compound, space group, system, functional, remark, result
"otherwise H-covered Si(001)-2×1, with its top layer of Ge", -, "band of the antisymmetric stretch of H bonded to B and Ge (mixed with the symmetric stretch of H bonded to B and Ge; one mode per cell) at the reacting site after the step B2H6(g) → BH3* + BH3(g) (at the two atoms of one dimer (bare Ge and bare Ge)), 2.4 nm² cell", r²SCAN+rVV10, "not checked against measurements; this method's intensities are noisy on Si and Ge, and weak ones by twofold or more; the product may have lower forms", out-of-plane IR intensity per cell 8.5 km/mol
bare RuAl(110), -, "C atom (in C8H12Pt; bonded to H, 2 C and Pt) of reacted Pt(MeCp)Me3 (split into C8H12Pt (on Al and Ru), CH3 (on Al and Ru) and H (on Ru)), coverage 1.00 per nm²", RPBE ΔSCF on r²SCAN+rVV10 geometries, "its lab check passed, but had no case like this; other products may be lower", "C 1s binding energy (referenced to the Fermi level, calibrated to one measured line) 284.00 eV"
"SiH(NMe2)3 adsorbed on hydroxylated anatase TiO2(001), with 4.7 terminal OH per nm²", -, "coverage 0.78 per nm², reacted: its Si on 1 O, rearranged, and in the adsorbate 1 Si-H bond opened and 1 N-H bond formed, and in the surface 1 O-H bond opened and 1 O-H bond formed", HSE06-D3//r²SCAN+rVV10, "not checked against measurements; electrons probably enter the slab's conduction band, so it's sensitive to the cell and method; the real surface's reconstruction is left out; other products may be lower", adsorption energy of the reacted state relative to the gas-phase molecule (negative if exothermic) -1.02 eV
sinoite (Si₂ON₂), -, Ta atom occupying a Si lattice site, r²SCAN with HSE06 band edges, this method missed its lab check on levels, "ZPL for capture of a valence-band hole (initial charge state 0) 3.86 eV; relaxation energy for hole capture in charge state 0 1.02 eV; average phonon energy for hole capture in charge state 0 96 meV; HR factor S, lower limit (h⁺ capture, charge state 0) 10.6; classical hole capture barrier (q = 0) 1.96 eV; photoluminescence linewidth at 300 K for recombination of a valence-band hole with the defect in charge state 0 0.76 eV"
an O vacancy near the interface of amorphous HfO2 on amorphous InGaZnO4, -, "0.8 Å into the amorphous InGaZnO4 from interface 1, total charge +1, reaction: H in the O vacancy → the vacancy + H on a nearby anion", HISS + transition-state theory with a kT/h prefactor, one path at one site in one model; may include a change elsewhere in the stack; not checked against measurements, "lg(kf/s⁻¹), ZPE-corrected, at 125 °C -0.2; lg(kf/s⁻¹), ZPE-corrected, at 400 °C 5.4; log10 k_−1 (k_−1 in s⁻¹, reverse step, ZPE-corrected) at 125 °C 0.5; log10 k_−1 (k_−1 in s⁻¹, reverse step, ZPE-corrected) at 400 °C 5.8"
a single Ru adatom on Ti(0001) under 1.5% of biaxial tension, -, -, transition-state theory on RPBE with PBEsol's prefactor, not checked against measurements, adatom hop rate per path along the easy diffusion direction at 25 °C 1.3e+08 s⁻¹; adatom hop rate per path along the easy diffusion direction at 100 °C 9.6e+08 s⁻¹; adatom hop rate per path along the easy diffusion direction at 250 °C 9e+09 s⁻¹; adatom hop rate per path along the easy diffusion direction at 400 °C 3.1e+10 s⁻¹
beta-Si₃N₄, "P6₃/m, no. 176", "H interstitial defect next to a B atom occupying a Si lattice site, charge -1, spin 1/2, about C1 symmetry, nucleus: Si with 4 N at 1.73 to 1.76 Å, 2.57 Å from the atom with the most spin", HSE06, this charge is never the stable one; the isotropic part lacks core polarization, ²⁹Si isotropic hf coupling (Axx + Ayy + Azz)/3 -3.07 MHz; ²⁹Si anisotropic HFCC A_aniso (A∥ = A_iso + 2A_aniso) -0.40 MHz
amorphous SiO₂ surface bearing 4.1 OH groups per nm², -, "reaction [C4H10O2Si]H* + RuO4 → [C4H10O2Si]ORuO2(OH)* at a full inhibitor layer of butyltrihydroxysilane (bound by Si(nBu)(OH)3 + H* → SiC4H11O2* + H2O; 2.8 per nm²), less one molecule per cell,, supercell area of 1.45 nm²", HSE06-D3(BJ)//r²SCAN+rVV10, not checked against measurements; one patch of a glass that a learned potential made; the slab has a lower form, reaction energy from the separated reactants to the adsorbed products -2.24 eV